{"formula": "monoclinic Sr2GdWO6", "sg": "C2/m", "xc": "r²SCAN+U", "volume [Å³ per atom]": 14.3}
{"formula": "trigonal LiAgPtCl6", "sg": "P-31c", "xc": "r²SCAN shifted to the HSE06 gap", "refractive index at 589 nm (across c)": 2.49, "refractive index at 589 nm (along c)": 2.56}